formula  space group  theory  remark  net magnetization [Bohr magnetons per atom]
HfTiC  F-43m  DFT (r2SCAN)  -  0.00
Ni2Ir3Ge3  Pbam  DFT (PBEsol)  -  0.00
Nb4Se10Ti  Pm, #6  r2SCAN+rVV10  the magnetic order is undecided  0.00
BiCu2O4  I4_1/a, #88  r2SCAN+U+rVV10  -  0.00
CoOs3Si4Y2  P4mm, #99  DFT (r2SCAN)  -  0.00
As2F6Hg6S2Si  R3m, #160  r2SCAN+rVV10  -  0.00
double perovskite strontium gadolinium tantalate  -  r2SCAN+rVV10  the magnetic order is undecided  0.70
Li2O8Ti3Zn  P2_13, #198  DFT (PBEsol)  -  0.00
LaI2Br  Cmcm  r2SCAN+rVV10  -  0.00
CsN8O4Zr10  P2/m, #10  DFT (r2SCAN)  -  0.00
NaTl2Ba(BO3)3  R3  DFT (r2SCAN)  -  0.00
GeS  P42/mnm  DFT (r2SCAN)  -  0.00
AlGaSc2Te6  Pmn2_1, #31  DFT (r2SCAN)  -  0.00
Be3Pd4Si  Im-3m, #229  DFT (r2SCAN)  -  0.00
Ni3Sb3Sc2Zn  P3m1, #156  r2SCAN+rVV10  -  0.00
Cd2PbS3  P-3m1, #164  r2SCAN+rVV10  -  0.00
C6Ge2Zr7  P6_3/mmc, #194  DFT (r2SCAN)  -  0.00
GeIn18S35Sb6  Pm, #6  HSEsol  the magnetic order is undecided  0.03
Al8In6IrO24Tl  P2/m, #10  r2SCANh  -  0.00
Ni2Pt7  P-31m, #162  DFT (r2SCAN)  -  0.00
As15AuGa15I  Pm, #6  r2SCANh  -  0.00
SbTa3W2  P4/nmm, #129  r2SCAN+rVV10  -  0.00
delafossite CuO2Sm  -  DFT (r2SCAN)  4f moments left out  0.00
C4Cr4U  I4/m, #87  DFT (PBEsol)  -  0.00
NiRhSb2  Pnnm  DFT (r2SCAN)  -  0.00
Cu4InGa11As8S8  P-4m2  DFT (r2SCAN)  -  0.00
Mo3Co2Si3  Pm  DFT (r2SCAN)  the magnetic order is undecided  0.00
Ba6GdNaO24Ti6Zr2  Cm, #8  DFT (r2SCAN)  the magnetic order is undecided  0.17
N3Ti2Zr  Fddd, #70  DFT (r2SCAN)  -  0.00
AlAs8SbSi2Te6  R3, #146  r2SCAN+rVV10  -  0.00
Mo2O19V5  Pm, #6  r2SCAN+U  the magnetic order is undecided  0.04
CoPdSn2Te2  P2_1/c, #14  DFT (LDA)  -  0.00